With GGA-PBEsol, we obtain for the H_i defect in Pt3Si2 (Cmcm, #63) a H binding energy (one added atom) of -0.35 eV, a relaxation volume Ω_rel of an interstitial hydrogen atom of 3.0 Å3 and a total magnetic moment of the cell with one extra H atom relative to the pristine cell of 0.00 Bohr magnetons.

With r²SCAN, we obtain for the (301) surface plane of Co8Fe (I4/mmm, #139) (remark: on (301), next to Co) an energy barrier for H2 dissociation from the molecularly adsorbed state (r²SCAN) of 0.06 eV, a dissociative chemisorption energy of H2 with fragments on neighbouring sites at the r²SCAN level of -1.29 eV and an energy of the H2 dissociation transition state with the r2SCAN functional of -0.26 eV.

With r²SCAN, we obtain for BaO4Sn3 (P-62c, #190) (remark: no self-trapped carrier was found) an EST (hole) of 0.00 eV.

Calculations on the (111) surface plane of Co7PdSi16 (Fm-3m, #225) (no spin) with r²SCAN yield a specific surface energy of 1.5 J/m^2.

With r2SCAN+rVV10, we obtain for CuAsTe (Pnma) a γ (most stable face and termination) of 0.44 J/m^2 and a Φ (lowest-energy face, lowest-energy termination) of 4.30 eV.

Calculations on AgCuZnSnTe4 (I-4) with r²SCAN yield a formation energy per atom of -0.3 eV per atom.

With r²SCAN, we obtain for the Ag_i defect in petedunnite (CaO6Si2Zn) an Ag binding energy (one added atom) of -3.60 eV, a relaxation volume Ω_rel of an interstitial silver atom of 52.5 Å3 and a total magnetic moment of the cell with one extra Ag atom relative to the pristine cell of 0.96 Bohr magnetons.

Calculations on Cd5OS4 (I-4, #82) with HSE06+D3 yield a V/N of 22 Å3/atom.

Calculations on Mg3Nb2O8 (R-3m, #166) with r²SCAN yield a theoretical band gap Eg of 5.0 eV.

Calculations on B2 CaCd (Pm-3m) with r²SCAN yield a density of 4.56 g/cm³, an energy above the convex hull of competing phases of -41 meV per atom, a cohesion energy of 1.96 eV per atom and a DOS at EF of 0.59 per eV per atom.

Calculations on a dilute W dopant in hexagonal B2Ta with r²SCAN yield a tungsten heat of solution of 0.60 eV, a heat of solution of tungsten at its solubility limit of 0.94 eV and a relaxation volume of the W solute of -1.1 Å3.

With r2SCAN+rVV10, we obtain for the (112) surface plane of Ge5Ir4 (P-4c2, #116) an EA (semi-local DFT) of 4.35 eV and an E_vac − E_VBM (semilocal DFT) of 4.57 eV.

With BEEF-vdW, on RPBE's structures, we obtain for the (111) surface of Ti2Co21B6 (Fm-3m) an energy of adsorption Ead of oxygen at the BEEF-vdW level of -0.98 eV.

With r²SCAN, we obtain for the (221) surface plane of Zn3Zr (Pm-3m, #221) a specific surface energy of 1.6 J/m^2.

With r²SCAN, we obtain for CuK2O4Ta (P4/mmm, #123) a density of 5.32 g/cm³, an energy above the convex hull of competing phases of 6 meV per atom and a cohesion energy of 5.35 eV per atom.

With r²SCAN, we obtain for the (0001) surface plane of rhombohedral Nb2O6Pb (R3m, #160) a specific surface energy of 0.8 J/m^2.

Calculations on KNaNbO5Pr (P4/nmm, #129) (start: r²SCAN) with GW (G0W0@r2SCAN) (remark: 4f levels left out) yield a theoretical band gap Eg of 5.5 eV.

Calculations on La6WO12 (R-3) with G0W0@r2SCAN yield a bandgap calculated with G0W0 of 5.01 eV.

Calculations on the (101) surface of Ta9VO25 (I-4) with r²SCAN yield a specific surface energy of 1.0 J/m^2.

With r²SCAN, we obtain for CuEr2Ge4O12 (P-1, #2) a formation energy per atom of -2.3 eV per atom.

Calculations on the neutral V_O defect in CrO6SbZr (P42nm, #102) (O-rich) with r2SCAN+U yield an energy of formation of 4.3 eV.

Calculations on Ga3LaPd2 (P6/mmm, #191) with GGA-PBEsol yield a shear modulus of 52 GPa and a modulus of elasticity of 136 GPa.

Calculations on Ta3O6N (Cm) with r2SCAN+rVV10, averaged at 300 K yield an average hole effective mass of 3.43 m₀.

Calculations on AgS4V2 (P3m1, #156) with r2SCAN+rVV10 yield a maximum local magnetic moment of 0.76 Bohr magnetons, a volume magnetization μ0M of 0.00 T, an absolute value of the spin polarization at EF of 0.00 % and an energy of the lowest non-ferromagnetic order relative to the ferromagnetic state of -23 meV per magnetic atom.

With r²SCAN, we obtain for TiAuGa2 (P4/mmm) (species: O2) an energy released on O2 uptake of 9.23 eV per molecule and a first-step O2 uptake by mass of 3.3 %.

Calculations on Cu2O2Sr (I41/amd, #141) (no spin) with r²SCAN yield a theoretical minimum direct band gap of 2.12 eV. When Cu2O2Sr (tetragonal, I41/amd) is measured, the optical gap is 3.3 eV (direct, approximate).

Calculations on the (20-21) surface plane of BReTi (P-62m, #189) with r²SCAN yield a WF of 4.4 eV.

Calculations on the (013) surface of Sc3AsS (Pnma) with RPBE yield a DFT (RPBE) adsorption energy for H* of -1.17 eV, a ΔE_ads(OH) at the RPBE level of -2.52 eV and a ΔE_H* − ΔE_OH* from RPBE of 1.34 eV.

With r2SCAN+rVV10, we obtain for Bi5Cd2In (C2/m, #12) a V/N of 31 Å3/atom.

With rev-vdW-DF2, we obtain for Br4I3Nb3Se (P3m1, #156) a magnetization M of 0.0 μB/atom.

Calculations on In2SnTe4 (I-4, #82) with HSE yield a theoretical minimum direct band gap of 1.19 eV.

With r2SCAN+rVV10, we obtain for the (11-2) surface plane of AsMnS3 (C2/m, #12) (remark: perhaps lowered by a distortion) a specific surface energy of 0.5 J/m^2.